1. Pt₂CuAl₆ in I4/mmm, no. 139: r2SCAN (remark: without LO-TO splitting) top zone-centre optical mode 315 cm^-1
2. Ti2RuAl in P4/mmm: MACE-MPA-0 (machine-learned potential) (remark: without LO-TO splitting) top zone-centre optical mode 299 cm^-1
3. Ti₅VN₆ in C2/m, no. 12: PET-OMat-S (machine-learned potential) (remark: without LO-TO splitting) top zone-centre optical mode 602 cm^-1
4. Si3GeSn2 in I-4m2: PET-MAD-S 1.6 (machine-learned potential) (remark: without LO-TO splitting) top zone-centre optical mode 369 cm^-1